When the CsCu3Se3(11-23) surface (No. 193) is calculated with r²SCAN+rVV10, the surface formation energy is 0.2 J m⁻².
When the (111) surface of ZnCrTe2 (I-42d) is calculated with DFT-r2SCAN, the surface formation energy is 0.3 J m⁻².
We ran DFT-r2SCAN on the disilicon carbide(201) surface (No. 96) (remark: may be polar) and found that its surface formation energy is 1.9 J m⁻².
When the ordered Tc3Ge0.5Si0.5(104) surface (No. 123) is calculated with DFT-PBEsol, the surface formation energy is 2.4 J m⁻².